DFT results

When a Mg-for-Al substitution adjacent to an Al vacancy in theta-aluminum oxide (charge -1, spin 3/2, on the Al site with 4 O at a mean 1.77 Å and the Al site with 6 O at a mean 1.93 Å, about Cs symmetry, nucleus: Al with 6 O at 1.85 to 1.95 Å, part of the defect, 3.6 Å from the atom with the most spin) is calculated with r2SCAN on HSE06 geometries (remark: the ground state is unsure; the isotropic part lacks core polarization), the isotropic ²⁷Al HFCC is -4.02 MHz and the b(²⁷Al) = (A_∥ − A_iso)/2 is -0.24 MHz.
When an O-for-N substitution adjacent to a Ti-for-Al substitution in w-aluminum nitride (charge +1, spin 1/2, about Cs symmetry, nucleus: Al with 4 N at 1.88 to 1.89 Å, 3.23 Å from the atom with the most spin) is calculated with r2SCAN on HSE06 geometries (remark: the isotropic part lacks core polarization), the isotropic ²⁷Al HFCC is 21.7 MHz and the b(²⁷Al) = (A_∥ − A_iso)/2 is 1.50 MHz.